Simulation summary

Formula  Symmetry  Case  Theory  Remark  Result
CuNCO  Cmcm, orthorhombic  external pressure of 8 GPa  HSE06+D3  -  theoretical E_gap 2.5 eV
Cs2SiH6  Fm-3m, cubic  +2% axial strain along [001] at fixed cross-section  r²SCAN  doubtful  reciprocal of the direction-averaged inverse hole effective mass 1.988 m0
PbMg4Se2Te3  I-4m2, tetragonal  -  HSE  -  theoretical min. direct gap 2.353 eV
V4Co4Zn3Cu  I4mm, tetragonal  -  SevenNet-0 (machine-learned potential)  without LO-TO splitting  highest Γ-point phonon frequency 262 1/cm
TiCoBi  F-43m, cubic  -  GGA-PBEsol  -  formation energy from the elements -0.4 eV per atom
Li2Ga2Se3Te  C2, monoclinic  -  r²SCAN  -  formation energy from the elements -1.0 eV per atom
magnesium metasilicate post-perovskite  -  external pressure of 4.5 GPa  HSE  -  first-shell O bond distance (max.) 1.793 Å; ΔV/V0 -1.896 %
Zr2CoAu3  P4mm  -  PBEsol+DMFT  -  max. long-lived d moment (PM state) 0.659 Bohr magnetons; largest instantaneous d-shell magnetic moment 1.510 Bohr magnetons; effective mass enhancement 2.031
Mg2RuPdZn  Imm2, orthorhombic  -  MACE-MPA-0 (machine-learned potential)  doubtful: it relaxed to a cell whose proportions differ from the given one's by over 8%; without LO-TO splitting  highest Γ-point phonon frequency 266 1/cm
Ru2PtAgAl6  Amm2, orthorhombic  -  HSE  -  atomic volume 14 Å³/atom
C8H10N14O4  P-1, triclinic  under biaxial strain of +2% in the (001) plane  PBEsol0  -  theoretical E_gap 3.9 eV
C40H42  P-1, triclinic  external pressure of 1 GPa  rVV10  -  CBM effective mass 2.74 m0